Computed values

tetragonal Zr$_{2}$CO (P4/mmm, #123), (110)-oriented surface, film thickness 6.9 Å
functional: DFT (r2SCAN)
remark: doubtful: it includes the strain energy of another functional's geometry
E$_{surf}$: 1.36 J/m2

BN (boron nitride), C$_\text{N}$ center in a sheet, C doping level: 25%
functional: DFT (PBE)
E$_{vac}$ − E$_{CBM}$: 5.15 eV